Computed values

orthorhombic ordered W0.75Mo0.25Si2 (Immm) by GGA-PBE → density of states within about 0.4 eV of the Fermi level 0.123 states/eV per atom
Mo4SSe5Te2 (Pm), -0.75% uniaxial strain along [010] by PET-OMAD-S+D3(BJ) (machine-learned potential) → volume 19 Å³ per atom